First-principles data

When the complex formed by a Mg-on-Zn substitution and a Zn antisite on the Ga site (Mg_Zn–Zn_Ga) in InGaZnO4 (P2/m, #10) (Ga and Zn ordered in rows, charge 0, spin 1/2, about C1 symmetry, nucleus: O with 1 Ga at 1.89 Å, 2 Zn at 1.99 Å and 1 Mg at 2.10 Å, 2.81 Å from the atom with the most spin) is calculated with HSE06, the isotropic ¹⁷O hyperfine constant A_iso is -4.17 MHz, the anisotropic ¹⁷O hyperfine coupling constant b (A∥ = a + 2b) is -5.37 MHz, the ¹⁷O quadrupolar coupling constant C_Q is 4.11 MHz, the quadrupolar asymmetry parameter η_Q is 0.58, the Voronoi spin population of the atom is 0.028 electrons and the integrated s spin density inside the atomic PAW sphere is 0.001 electrons.
When one Re atom on free-standing graphene with a single C vacancy is calculated with rev-vdW-DF2 on r²SCAN+rVV10 geometries (remark: not checked against measurements; assumes that the spin changes freely; leaving the opening costs more), the permeation barrier across the sheet, referenced to the landing site is 3.82 eV.
We ran r²SCAN + one-dimensional multiphonon theory with HSE06 coupling on a P-on-Si substitution (P_Si) in α-quartz SiO2 (net spin moment: 0 μB for charge +1, 1 μB for charge 0) (remark: one charge is never the lowest (negative U); from an extrapolated curve; other routes probably dominate; such values missed their lab check badly, and real capture can be far faster) and found that its electron capture cross-section σ_n at 300 K via direct multiphonon emission, defect charge q = +1 before capture is 7.6e-20 cm².
We ran DD-r²SCAN on interstitial Y in diamond cubic Si (Fd-3m) (in its lowest form at each charge) (remark: the spin is unsure) and found that its lowest principal elastic dipole moment at charge +1 and E_F = E_v (positive sign: defect expands the lattice) is 13.7 eV, its middle of the three eigenvalues of the elastic dipole P, charge state q = +1, Fermi level pinned at the VBM, P > 0 for expansion is 13.7 eV and its elastic dipole tensor, max. principal value (q = +1, E_F at VBM, > 0 for expansion) is 16.4 eV.
We ran r²SCAN+rVV10 on a free-standing (011) film of 8 cation layers cut from polar orthorhombic (Pca21) HfO2 (polar axis c, with 1 NH3 taken up on each face per 37 Å² cell) (remark: not checked against measurements; it may have no barrier to the lower form; only metastable) and found that its relative change in interlayer spacing from the bulk value for cation layers 7 and 8 (layer 1 at the positive face of the polarisation) is -11.1 %.
We ran harmonic transition-state theory on RPBE//rev-vdW-DF2 on the reaction Rh(cyclo[C(CH2)CHCHCHCH])(chd)* → Rh(chd)* + cyclo[C(CH2)CHCHCHCH]* on Rh(211) (chd: 1,3-cyclohexadiene) (remark: a bond is so stretched that an adsorbate may be little more than its pieces; no saddle, as the path falls straight to the products) and found that its log10 of the forward rate constant in s⁻¹ at 200 °C is 13.0, its log10 of the forward rate constant in s⁻¹ at 300 °C is 13.1 and its log10 of the forward rate constant in s⁻¹ at 400 °C is 13.1.
When ReBe2 (P63/mmc, #194) is calculated with r²SCAN+SOC (remark: not checked against measurements), the electron-phonon coupling constant λ is 0.467, the electron–phonon transport coupling parameter λ_tr for current along a is 0.466, the λ_tr along the c axis is 0.477 and the ω_log is 25.2 meV.
We ran RPBE//r²SCAN+rVV10 on the reaction MoOCl4 → MoOCl3* + Cl* (dissociative adsorption) on unpassivated Ru(0001) surface (1.01 nm² surface cell) (remark: not checked against measurements) and found that its E(product, best site found) − E(separated reactants) is -2.65 eV.